DFT results

With r2SCAN meta-GGA, we obtain for a (130)-oriented Bi2MoO6 surface (Cmce, #64) a γ_surf of 0.49 J m⁻².